Simulation summary

ordered AlSb0.75As0.25 [P-43m], zinc atom occupying an aluminum lattice site (ZnAl), ordered alloy / DD-RSH-CAM (remark: this method missed its lab check) / max. stable charge state q 0.00 e / q_min (lowest stable charge state) -1 e
ordered AlSb0.5As0.5 [P-4m2], ruthenium atom occupying an aluminum lattice site (RuAl), ordered alloy / r2SCAN+rVV10 with HSE06 band edges / max. stable charge state q 1 e / q_min (lowest stable charge state) -1 e